Computed values

compound  space group  case  method  remark  CQ(⁹¹Zr) [MHz]  asymmetry parameter of the electric-field-gradient (EFG) tensor
monoclinic zirconia  P2₁/c  Pt on the Zr site, charge -1, spin 1/2, about C1 symmetry, nucleus: Zr with 7 O at 1.99 to 2.32 Å, 3.97 Å from the atom with the most spin  HSE  not checked against measurements; this charge is never the stable one  -31.9  0.48